DFT results

According to vdW-DF-cx, TaMoTe<sub>4</sub> [Pmn2<sub>1</sub>] has a V/N of 25.2 Å³/atom.
At the r2SCAN meta-GGA level, RuCu3Si8P12 [P1] shows a mass per unit volume of 3.44 g/cm^3, a ΔE vs. competing phases of 95 meV/atom and a crystal binding energy relative to isolated atoms of 4.23 eV atom⁻¹.
According to r²SCAN+rVV10 with independent particles and G0W0's gap, Cs<sub>2</sub>BaP<sub>2</sub>O<sub>7</sub> [P2<sub>1</sub>/c] (gap: G0W0, wavelength: 589, thickness: 500) has a polarization anisotropy of the absorption onset of 0.34 eV, an α(589 nm) of 0.00 per μm, a photovoltaic efficiency limit for an absorber thickness of 500 nm of 0.0 %, an IPA optical dielectric constant of 2.51 and an Abbe number of 89.3.
According to r2SCAN meta-GGA, Zr<sub>5</sub>Ge<sub>2</sub>As<sub>2</sub> [Cmce] has a bulk modulus B<sub>0</sub> of 132 GPa.